With ωB97M-V/SMD//B3LYP-D4, we obtain for the aqueous cleavage of the Si-O bond of Si-OH at a corner of the cage Si4O6, whose other corners bear H (a cluster model of SiO2) by water (3 further explicit waters, in pure water, associative path) (remark: this method missed its lab check) a ΔE(IM3, adduct) relative to separated reactants of -27.6 kJ mol⁻¹, an electronic energy of TS4 (Si–O bond cleavage) relative to the separated reactants of -16.7 kJ mol⁻¹ and an electronic energy of the exit-channel complex relative to the separated-reactant asymptote of -37.9 kJ mol⁻¹.
Calculations on aqueous-phase Si–Ge bond scission in the SiGe cluster model Si(GeH₃)(OH)₂-GeH₃ by HF in the presence of HCl (3 additional explicit water molecules, 1 M preassociated etchant, associative pathway) with ωB97M-V/SMD//B3LYP-D4 (remark: this method missed its lab check) yield a third-intermediate electronic energy relative to separated reactants, after bond scission with a new group on the centre of -14.5 kJ mol⁻¹ and a fourth transition-state electronic energy relative to separated reactants (2×H transfer) of -8.1 kJ mol⁻¹.
With ωB97M-V/SMD//B3LYP-D4, we obtain for the aqueous cleavage of the Hf-O bond of Hf(OH)3-OHf(OH)3 (a cluster model of HfO2) by H3PO4 (1 further explicit water, etchant at 1 mol/L, a path on which the metal first binds the new group) (remark: this method missed its lab check; includes the metal's uptake of water; the metal may hold too few waters; forms with a further bridge, which can be much lower, were left out) an electronic reaction energy from the separated reactants to the third intermediate, bond whole, new non-water group on the metal of -191.7 kJ mol⁻¹, an electronic energy of TS4 (Hf–O bond cleavage) relative to the separated reactants of -154.8 kJ mol⁻¹ and an electronic energy of the exit-channel complex relative to the separated-reactant asymptote of -152.6 kJ mol⁻¹.
Calculations on B–N bond cleavage in B(NH₂)₂–NHB(NH₂)₂ (cluster model of BN) by aqueous H₃PO₄ (associative pathway, 3 additional explicit waters, etchant concentration 1 mol/L) with ωB97M-V/SMD//B3LYP-D4 (remark: this method missed its lab check) yield a ΔE(IM3, adduct) relative to separated reactants of -119.7 kJ mol⁻¹, an electronic energy of TS4 (B–N bond cleavage) relative to the separated reactants of -84.4 kJ mol⁻¹ and an electronic energy of the exit-channel complex relative to the separated-reactant asymptote of -183.3 kJ mol⁻¹.